orthorhombic Ca3LaTi4N8 [Cmm2, orthorhombic]; r²SCAN; bulk modulus 144 GPa
rhombohedral LiCuAl7O14H5 [R3m, rhombohedral]; r²SCAN; bulk modulus 170 GPa
tetragonal Fe3Co9Si4 [I4/mmm, tetragonal]; r²SCAN; bulk modulus 238 GPa
triclinic CuNb3O8 [P-1, triclinic]; r²SCAN; bulk modulus 154 GPa
orthorhombic CsSbTeO6 [Imma, orthorhombic]; r²SCAN; bulk modulus 131 GPa
cubic Cs2Si2Te2S3 [P213, cubic]; r²SCAN+rVV10; bulk modulus 11 GPa
tetragonal CaYSi4 [I-4m2, tetragonal]; r²SCAN; bulk modulus 78 GPa
rhombohedral La5Bi3Al8O24 [R3, rhombohedral]; r²SCAN; bulk modulus 183 GPa
orthorhombic La2NiO4 [Immm, orthorhombic]; r²SCAN+U; bulk modulus 137 GPa
trigonal NaPrSnSe3 [P3m1, trigonal]; r²SCAN+rVV10; bulk modulus 40 GPa
monoclinic ZrTi4Sn3O16 [Pc, monoclinic]; r²SCAN; bulk modulus 187 GPa
Ba9Mn7O20 [C2/c]; r²SCAN; bulk modulus 101 GPa
rhombohedral Mo3SBr3 [R-3, rhombohedral]; r²SCAN; bulk modulus 18 GPa
monoclinic K2Cu2(SeO3)3 [P21/c, monoclinic]; r²SCAN+U; bulk modulus 55 GPa
trigonal La2AlI3 [P-3m1, trigonal]; GGA-PBEsol; bulk modulus 16 GPa
cubic ScMnFeAl [F-43m, cubic]; r²SCAN; bulk modulus 99 GPa